We ran BLYP on S substituting for N in γ-Ge3N4 in Fd-3m (1 in 16) (remark: doubtful: it includes the strain energy of another functional's geometry) and found that its energy of substitution is 2.09 eV. When the (10-10) face of 4H-SiC (H-terminated 8.0 Å slab) is calculated with PBEsol, the surface formation energy with respect to the bulk and H2 molecules is -0.018 J m-2.